DFT results

When InGa4AlAs2N4 in #1 is calculated with SCAN+rVV10 (remark: doubtful: it includes the strain energy of another functional's geometry), the energy of mixing ΔE_mix (reference states: InGa4AlN6 and InGa4AlAs6, both in space group P3) is 140.1 meV per atom.
We ran MS1 on Sn_Mg in Heusler MgNi2In (sublattice concentration 1/8) and found that its near-Fermi-level density of states (DOS, window half-width ≈ 0.4 eV) is 0.591 states/eV per atom.
When Sc2NbPt9 in #123 is calculated with HSE06 hybrid DFT, the near-Fermi-level density of states (DOS, window half-width ≈ 0.4 eV) is 0.296 states/eV per atom.
When AlSiO3 in #162 is calculated with r2SCAN meta-GGA, the cell volume per atom is 11.3 Å^3/atom.
When the (110) surface of Mn3Co in Fm-3m (4.0 Å film) is calculated with DFT (PBEsol) (remark: doubtful), the total magnetic moment per atom is 1.04 Bohr magnetons per atom.
When NiAu5Cu6 in Cmmm is calculated with HSE06 hybrid DFT (remark: doubtful: it includes the strain energy of another functional's geometry), the ΔHf is -0.05 eV/atom.
When a (11-20) slab of LaYCu2Si2 in #164 (4.1 Å thick film) is calculated with HSE12s+SOC, the calculated energy gap is 0.00 eV.
When Sr2CaZn3Sn4 in #115 is calculated with r2SCAN meta-GGA, the a is 4.704 angstrom and the lattice constant c is 12.05 angstrom.
When a (0001) slab of Ca6Sn2O in #164 (11.3 Å thick film) is calculated with r2SCAN meta-GGA, the surface energy is 0.82 J/m².
We ran HSE06 hybrid DFT on MgAg2SiS4 in #42 and found that its median energy of optical transitions is 7.663 eV.
When a (100) slab of La3Ni2Ge2 in #71 (8.5 Å thick film) is calculated with HSE06 hybrid DFT, the calculated energy gap is 0.00 eV.
We ran HSE03 on a (11-20) slab of Ru5Ni2 in #166 (5.3 Å thick film) and found that its near-Fermi-level density of states (DOS, window half-width ≈ 0.2 eV) is 0.914 states/eV per atom.
When InGaAl2S4Se2 in #8 is calculated with HSE06+D3, the cell volume per atom is 22.4 Å^3/atom.
When Sb_Cd in CdHg2ZnS4 in #156 (sublattice concentration 1/4) is calculated with r²SCAN+rVV10, the substitution energy E_sub is 3.05 eV.
We ran optB86b-vdW on Mg_Sc (site 1 of 3) in Sc6GaN7 in #139 (with 16.7% magnesium) and found that its calculated E_LUMO − E_HOMO is 0.000 eV.
We ran revM06 on CuInSnTe3Se in #1 (remark: doubtful: it includes the strain energy of another functional's geometry) and found that its energy of mixing ΔE_mix (reference states: CuInSnTe4 and CuInSnSe4, both in space group I-4) is 8.864 meV per atom.
We ran r2SCAN meta-GGA on the (100) surface of LiRuO3 in Pnma (10.3 Å film) and found that its surface energy is 1.08 J/m².
When a (010) slab of TiIrZn2 in #11 (8.5 Å thick film) is calculated with DFT (PBEsol), the electron work function is 4.62 eV.
When Se substituting for O (6-fold site) in Li7TaO6 in R3 (1 in 24) is calculated with HSE06 hybrid DFT, the substitution energy E_sub is 4.18 eV.
When Ta_Ga in GaSb (with 12.5% tantalum) is calculated with r2SCAN meta-GGA, the cell spin magnetic moment is 1.969 μ_B and the maximum spin magnetic moment on a single atom is 1.218 μ_B.
When Y_i^0 in Y2CuSe in #11 (32-atom simulation cell) is calculated with r²SCAN+SOC, the near-Fermi-level density of states (DOS, window half-width ≈ 0.4 eV) is 0.580 states/eV per atom.
We ran r²SCAN+SOC on PtAg in #164 (remark: doubtful: it includes the strain energy of another functional's geometry) and found that its ΔHf is 0.00 eV/atom.
We ran DFT (PBEsol) on Ir substituting for Fe (site 1 of 2) in Fe3O4 in Cmcm (1 in 18) (remark: not the ground state; doubtful: the cells may differ in a second way, such as a distortion that only some of them made, so their differences needn't come from the stated change) and found that its near-Fermi-level density of states (DOS, window half-width ≈ 0.4 eV) is 0.820 states/eV per atom, its DOS spin polarization near EF is -60.22 %, its cell spin magnetic moment is 66.71 μ_B and its maximum spin magnetic moment on a single atom is 3.642 μ_B.
When a (100) slab of Zn7Al in #139 (5.8 Å thick film) is calculated with HISS (remark: doubtful: it includes the strain energy of another functional's geometry), the surface energy is 1.00 J/m².